Computed values

- 2H-MoSe2 (P63/mmc) substitutionally doped with carbon to 6.7×10²⁰ cm⁻³ (2.08% of the selenium sites), bulk layered crystal, periodic array of neutral dopants, at the undoped r2SCAN+rVV10 lattice, no spin-orbit coupling: LAK on r²SCAN+rVV10 geometries (remark: not checked against measurements; other states lie between the host-like edges) calculated dopant-induced band-gap change ΔE_g between host-derived band edges 0.131 eV
- wurtzite CdS (P63mc) with an Ga-for-Cd substitution level of 2.78%, 5.5×10²⁰ per cm³, periodic array of neutral dopants, at the undoped r2SCAN+rVV10 lattice, no spin-orbit coupling: HSE06 on r²SCAN geometries (remark: this method missed its lab check) calculated dopant-induced band-gap change ΔE_g between host-derived band edges -0.121 eV
- MgZnO2 (Pmc21) with Nb replacing 12.5% of the Mg atoms, i.e. 2.6×10²¹ Nb atoms per cm³, ordered alloy, periodic array of neutral dopants, at the undoped r2SCAN lattice, no spin-orbit coupling: LAK on r²SCAN geometries (remark: the same calculation in HSE06 missed its lab check) calculated dopant-induced band-gap change ΔE_g between host-derived band edges 0.054 eV
- N-doped Si3Ge (P-4m2, 2.08% of Ge sites substituted, 2.5×10²⁰ cm⁻³), ordered alloy, periodic array of neutral dopants, at the undoped r2SCAN lattice, site symmetry m, no spin-orbit coupling: TASK on r²SCAN geometries (remark: not checked against measurements; another form is close in energy, and other methods may prefer it; other states lie between the host-like edges) calculated dopant-induced band-gap change ΔE_g between host-derived band edges -0.006 eV
- α-Ga2O3 (R-3c) with Sn on 3.12% of the Ga sites (1.3×10²¹ cm⁻³), periodic array of neutral dopants, at the undoped r2SCAN lattice, no spin-orbit coupling: LAK on r²SCAN geometries (remark: the same calculation in HSE06 missed its lab check) calculated dopant-induced band-gap change ΔE_g between host-derived band edges -0.060 eV
- Zn2SnO4 (P4122) with substitutional W_Sn on 6.25% of Sn sites, 7.7×10²⁰ /cm³, periodic array of neutral dopants, at the undoped r2SCAN lattice, no spin-orbit coupling: TASK on r²SCAN geometries (remark: the same calculation in HSE06 missed its lab check; dopant states pin the Fermi level, so the carrier count is an estimate) calculated dopant-induced band-gap change ΔE_g between host-derived band edges 0.073 eV
- Ge (Fd-3m) doped with 1.56 at.% substitutional O (6.8×10²⁰ cm⁻³), periodic array of neutral dopants, at the undoped r2SCAN lattice, site symmetry mm2, no spin-orbit coupling, conduction band edge taken at L: HSE06 on r²SCAN geometries (remark: not checked against measurements; another form is close in energy, and other methods may prefer it; other states lie between the host-like edges; the band edge that is followed isn't the host's outermost in this method) calculated dopant-induced band-gap change ΔE_g between host-derived band edges 0.188 eV
- BAs (F-43m) with 3.12% of the As atoms replaced by Te (1.1×10²¹ cm⁻³), periodic array of neutral dopants, at the undoped r2SCAN lattice, no spin-orbit coupling: r²SCAN (remark: the same calculation in HSE06 missed its lab check) calculated dopant-induced band-gap change ΔE_g between host-derived band edges -0.041 eV
- 4H-SiC (P63mc) with Pb on 2.78% of the C sites (1.3×10²¹ cm⁻³), periodic array of neutral dopants, site beside 4 Si (hexagonal), at the undoped r2SCAN lattice, site symmetry 3m, no spin-orbit coupling: r²SCAN (remark: the same calculation in HSE06 missed its lab check; another form is close in energy, and other methods may prefer it; other states lie between the host-like edges) calculated dopant-induced band-gap change ΔE_g between host-derived band edges 0.148 eV
- ZnS in the cubic F-43m structure with 1.56% of the S atoms replaced by Cl (4.0×10²⁰ cm⁻³), periodic array of neutral dopants, at the undoped r2SCAN lattice, no spin-orbit coupling: TASK on r²SCAN geometries (remark: the same calculation in HSE06 missed its lab check) calculated dopant-induced band-gap change ΔE_g between host-derived band edges -0.052 eV
- Zn2SnO4 (P4122) with substitutional Sb_Zn on 3.12% of Zn sites, 7.7×10²⁰ /cm³, periodic array of neutral dopants, site beside 4 O, at the undoped r2SCAN lattice, site symmetry 2, no spin-orbit coupling: LAK on r²SCAN geometries (remark: the same calculation in HSE06 missed its lab check) calculated dopant-induced band-gap change ΔE_g between host-derived band edges 0.318 eV